When the Pt_Pd defect in CoPdZn6 in P4/mmm (1 of 4 replaced) is calculated with DFT-r2SCAN, the ΔE_sub is -0.57 eV.